Computed values

pseudo-scheelite CsO₄I, (001) facet, 21.6 Å film by DFT (PBEsol) → calculated smallest direct gap 2.620 eV
TaTcIrAl in F4̄3m, No. 216 by HSE12s (remark: doubtful) → calculated smallest direct gap 1.067 eV
PdSe2 in Pa-3 by HSE06 hybrid DFT → density of states within about 0.4 eV of the Fermi level 0.448 states/eV per atom
MgO in Ibam, No. 72, S_O (site 1 of 3), 1 in 24 by DFT-LDA (remark: doubtful: it includes the strain energy of another functional's geometry) → substitution energy 4.9 eV
Ti₂AlO₅ in Cmcm, No. 63, (001) facet, 19.3 Å film by r2SCAN meta-GGA → work function 3.2 eV
Hf₃ZrTi₄Al₆ in Imm2, No. 44 by DFT (PBEsol) → formation energy -0.4 eV/atom
TiNb₅Ta₂C₆ in Amm2, No. 38 by PET-OMAD-S (machine-learned potential) → shear modulus (Hill average) 124.7 GPa, Young's modulus (Hill average) 320.3 GPa, highest zone-centre vibration of the computed cell 710.3 cm⁻¹, energy of mixing from Ti3TaC3 and Nb3TaC3 in the Cmcm structure -10.36 meV/atom, Poisson's ratio (Hill average) 0.284, longitudinal speed of sound in a polycrystal 6.694 km/s
GaAl₂PSb₂ in P3m1, No. 156 by HSE12s → calculated widest gap near the Fermi level 0.224 eV, calculated gap between filled and empty levels 0.224 eV
Pd₇Al₃ in C2/m, No. 12 by MEAM (force field) → volume 14 Å³/atom
Sn₃PtS₈ in R3̄m, No. 166, S_Sn (q = 0), 24-atom cell, from the pure elements by r2SCAN+rVV10 (remark: doubtful: it includes the strain energy of another functional's geometry) → formation energy 3.4 eV
SrIr2In9 in P6/mmm, neutral In vacancy (10-fold site), 36-atom cell by DFT (PBEsol) → density of states within about 0.4 eV of the Fermi level 0.292 states/eV per atom
BiIn₃S₆ in P2₁/m, No. 11 by evGW@r2SCAN → calculated band gap 2.7 eV
PbTi₃O₇ in P2₁/m, No. 11, In_Ti (site 3 of 3), 1 in 12 by r2SCAN+rVV10 (remark: doubtful: the moment doesn't fit the electron count, so bands are partly filled on this k-mesh) → net spin moment of the cell 0.663 μB, largest spin moment on one atom 0.104 μB
L12 Fe₃Ge, (311) facet, 4.3 Å film by DFT (PBEsol) (remark: doubtful: the cells may differ in a second way, such as a distortion that only some of them made, so their differences needn't come from the stated change) → surface energy 2.1 J/m2
MgAs₂ in Cmce, No. 64 by PET-OMAD-S (machine-learned potential) → volume 21 Å³/atom
NiAuIn₂ in P3̄m1, No. 164, (112̄0) facet, 8.3 Å film by HSE06 hybrid DFT (remark: doubtful: it includes the strain energy of another functional's geometry) → surface energy 0.9 J/m2